Computed values

AlB2 in #191, substitutional Fe impurity at the Al site (Fe_{Al}), site fraction 1/8 by DFT-r2SCAN -> ΔE_sub 0.24 eV
ordered Si0.125Ge0.875 in #215, substitutional P impurity at the Ge site (P_{Ge}) (next to 4 Ge), site fraction 1/56 by DFT-r2SCAN (remark: doubtful: it includes the strain energy of another functional's geometry) -> ΔE_sub 0.42 eV
W2Mo2S5Se3 in Cm, Cr substituting for Mo (next to 5 S and 1 Se), 1 in 4 by DFT-PBE (remark: doubtful: it includes the strain energy of another functional's geometry) -> ΔE_sub 0.90 eV
ordered SnS1.5Se0.5 in #26, substitutional Bi impurity at the Se site (Bi_{Se}), site fraction 1/4 by SevenNet-0+D3(BJ) (machine-learned potential) -> ΔE_sub 1.00 eV
L12 Pt3Pb in Pm-3m, Sb substituting for Pb, 1 in 8 by DFT-PBEsol -> ΔE_sub -0.31 eV
ordered Si0.5Ge0.375Sn0.125 in #160, substitutional Ga impurity at the Sn site (Ga_{Sn}), site fraction 1/4 by DFT (LDA) -> ΔE_sub -0.21 eV
Sb2SeTe2 in C2/m, I substituting for Te (6-fold site), 1 in 12 by PBE+D3(BJ) -> ΔE_sub -0.06 eV
BiSbSe2I2 in #31, substitutional P impurity at the Se site (P_{Se}) (next to 1 Bi and 2 Sb), site fraction 1/8 by PBE+D3(BJ) -> ΔE_sub 1.76 eV